Simulation summary

gas-phase reaction InH2(CF3) → InH + CHF3; ωB97M-V//PBE0-D3(BJ) (remark: not checked against measurements); enthalpy of reaction at 298 K: -24.7 kJ mol⁻¹; Δ_rG (298 K, 1 bar): -58 kJ mol⁻¹; Δ_rG (500 K, 1 bar): -81 kJ mol⁻¹; Δ_rG (700 K, 1 bar): -102 kJ mol⁻¹
the gas-phase ligand exchange TiCl4 + Si2H6 → TiHCl3 + SiH3SiH2Cl; r2SCAN-D4//ωB97X-D3(BJ) (remark: not checked against measurements); ΔH_rxn at 298 K: 101.0 kJ mol⁻¹
the gas-phase reaction TaF4(NEtMe) → TaHF4 + MeN=CHMe; ωB97M-V//PBE0-D3(BJ) (remark: not checked against measurements); enthalpy of reaction at 298 K: 194.4 kJ mol⁻¹; Δ_rG (298 K, 1 bar): 145 kJ mol⁻¹; Δ_rG (500 K, 1 bar): 109 kJ mol⁻¹; Δ_rG (700 K, 1 bar): 73 kJ mol⁻¹
gas-phase reaction Zn(C2H5)F → ZnHF + C2H4; r2SCAN-D4//PBE0-D3(BJ) (remark: not checked against measurements); enthalpy of reaction at 298 K: 112.2 kJ mol⁻¹